surface-methylated a-SiO₂ mimicking SiOCH (per nm²: 2.8 Si-CH₃, 1.4 OH) with O-MoOF₃* grafted by reaction of MoOF₄ at O-H* (byproduct HF), H2 adsorbed, supercell area of 1.45 nm² by HSE06-D3(BJ)//r2SCAN+rVV10 (remark: not checked against measurements; one patch of a glass that a learned potential made; the reference surface relaxed to a lower form; the slab may have a lower form) -> molecular adsorption energy (negative if bound) -0.11 eV